First-principles data

* InSb (F-43m) with Mg on 3.12% of the In sites (4.5×10²⁰ cm⁻³), periodic array of neutral dopants, at the undoped r2SCAN+rVV10 lattice, no spin-orbit coupling: DFT (r2SCAN) (remark: not checked against measurements) doped-to-undoped band velocity ratio at the Fermi surface, corrected for supercell band folding 0.97, spectral weight of the unfolded band at the Fermi surface 99 %, proportion of the band's wavefunction weight on Mg sites at E = EF 0.2 %, host band weight on the substitution site before doping (at the Fermi surface) 0.7 %
* aluminum-doped α-Ga2O3, R-3c, with Al substituting for 1.56% of the Ga atoms (6.5×10²⁰ /cm³), periodic array of neutral dopants, at the undoped r2SCAN lattice, no spin-orbit coupling: LAK on r²SCAN geometries (remark: not checked against measurements) conduction electron group velocity as a fraction of the undoped band's at the filling level for one electron per dopant atom, corrected for folding by the dopant superlattice 1, spectral weight of the unfolded conduction band at the level corresponding to one electron per dopant 100 %, fraction of conduction-band weight on aluminum at the level one electron per dopant would fill to 0.2 %, site-projected conduction-band weight (replaced atom, before doping, at the level reached with one electron per dopant) 0.9 %
* γ-polytype InSe (R3m) where P occupies 3.12% of the Se sites, dopant density 5.3 × 10²⁰ cm⁻³, bulk layered crystal, periodic array of neutral dopants, site beside 3 In (in its layer's lower half, along z), at the undoped r2SCAN+rVV10 lattice, site symmetry 3m, no spin-orbit coupling: TASK on r²SCAN+rVV10 geometries (remark: not checked against measurements; another form is close in energy, and other methods may prefer it) doped-to-undoped band velocity ratio at the Fermi surface, corrected for supercell band folding 0.98, spectral weight of the unfolded band at the Fermi surface 70 %, proportion of the band's wavefunction weight on P sites at E = EF 16 %, host band weight on the substitution site before doping (at the Fermi surface) 2.3 %
* In2O3 (Ia-3) with Mn on 3.12% of the In sites (9.5×10²⁰ cm⁻³), periodic array of neutral dopants, site beside 6 O, at the undoped r2SCAN lattice, site symmetry 2, no spin-orbit coupling: LAK on r²SCAN geometries (remark: not checked against measurements; another form is close in energy, and other methods may prefer it) conduction electron group velocity as a fraction of the undoped band's at the filling level for one electron per dopant atom, corrected for folding by the dopant superlattice 0.97, spectral weight of the unfolded conduction band at the level corresponding to one electron per dopant 96 %, fraction of conduction-band weight on manganese at the level one electron per dopant would fill to 2.3 %, site-projected conduction-band weight (replaced atom, before doping, at the level reached with one electron per dopant) 1.7 %
* P-4m2 phase of GaAlAs2 with carbon substituted for 6.25% of its aluminum atoms (6.8×10²⁰ dopants per cm³), ordered alloy, periodic array of neutral dopants, at the undoped r2SCAN lattice, no spin-orbit coupling: TASK on r²SCAN geometries (remark: not checked against measurements) conduction electron group velocity as a fraction of the undoped band's at the filling level for one electron per dopant atom, corrected for folding by the dopant superlattice 0.90, spectral weight of the unfolded conduction band at the level corresponding to one electron per dopant 78 %, fraction of conduction-band weight on carbon at the level one electron per dopant would fill to 5.8 %, site-projected conduction-band weight (replaced atom, before doping, at the level reached with one electron per dopant) 0.7 %
* HfS2 (P-3m1) with 2.08% of the S sites occupied by Cl (6.2×10²⁰ cm⁻³), bulk layered crystal, periodic array of neutral dopants, at the undoped r2SCAN+rVV10 lattice, no spin-orbit coupling: LAK on r²SCAN+rVV10 geometries (remark: not checked against measurements) doped-to-undoped band velocity ratio at the Fermi surface, corrected for supercell band folding 0.96, spectral weight of the unfolded band at the Fermi surface 86 %, proportion of the band's wavefunction weight on Cl sites at E = EF 0.3 %, host band weight on the substitution site before doping (at the Fermi surface) 0.4 %
* heavily doped InAs (F-43m) with 1.56% substitution of In by Ca ([Ca] = 2.8×10²⁰ cm⁻³), periodic array of neutral dopants, at the undoped r2SCAN+rVV10 lattice, no spin-orbit coupling: TASK on r²SCAN geometries (remark: not checked against measurements) doped-to-undoped band velocity ratio at the Fermi surface, corrected for supercell band folding 0.89, spectral weight of the unfolded band at the Fermi surface 93 %, proportion of the band's wavefunction weight on Ca sites at E = EF 1.3 %, host band weight on the substitution site before doping (at the Fermi surface) 0.4 %
* heavily doped CdTe (F-43m) with 1.56% substitution of Te by As ([As] = 2.3×10²⁰ cm⁻³), periodic array of neutral dopants, at the undoped r2SCAN+rVV10 lattice, no spin-orbit coupling: LAK on r²SCAN geometries (remark: not checked against measurements) doped-to-undoped band velocity ratio at the Fermi surface, corrected for supercell band folding 0.93, spectral weight of the unfolded band at the Fermi surface 85 %, proportion of the band's wavefunction weight on As sites at E = EF 5.8 %, host band weight on the substitution site before doping (at the Fermi surface) 1.3 %
* Si_Ge-doped rutile-type GeO2 (P42/mnm) at 6.25% Ge-site occupancy (2.2×10^21 cm^-3), periodic array of neutral dopants, at the undoped r2SCAN lattice, no spin-orbit coupling: HSE06 on r²SCAN geometries (remark: not checked against measurements) conduction electron group velocity as a fraction of the undoped band's at the filling level for one electron per dopant atom, corrected for folding by the dopant superlattice 0.99, spectral weight of the unfolded conduction band at the level corresponding to one electron per dopant 98 %, fraction of conduction-band weight on silicon at the level one electron per dopant would fill to 1.0 %, site-projected conduction-band weight (replaced atom, before doping, at the level reached with one electron per dopant) 3.4 %
* Mg-doped BAs (F-43m, 6.25% of B sites substituted, 2.3×10²¹ cm⁻³), periodic array of neutral dopants, at the undoped r2SCAN lattice, no spin-orbit coupling: TASK on r²SCAN geometries (remark: not checked against measurements; the mass is rough, as the band is strongly mixed) doped-to-undoped band velocity ratio at the Fermi surface, corrected for supercell band folding 0.87
* antimony-doped α-Ga2O3, R-3c, with Sb substituting for 1.56% of the Ga atoms (6.5×10²⁰ /cm³), periodic array of neutral dopants, at the undoped r2SCAN lattice, no spin-orbit coupling: TASK on r²SCAN geometries (remark: not checked against measurements) conduction electron group velocity as a fraction of the undoped band's at the filling level for one electron per dopant atom, corrected for folding by the dopant superlattice 0.96, spectral weight of the unfolded conduction band at the level corresponding to one electron per dopant 93 %, fraction of conduction-band weight on antimony at the level one electron per dopant would fill to 1.0 %, site-projected conduction-band weight (replaced atom, before doping, at the level reached with one electron per dopant) 0.9 %
* Hf-substituted GaN (P63mc, Ga-site dopant fraction 6.25%, dopant concentration 2.7×10²¹ cm⁻³), periodic array of neutral dopants, at the undoped r2SCAN lattice, no spin-orbit coupling: LAK on r²SCAN geometries (remark: not checked against measurements; the mass is rough, as the band is strongly mixed) doped-to-undoped band velocity ratio at the Fermi surface, corrected for supercell band folding 0.84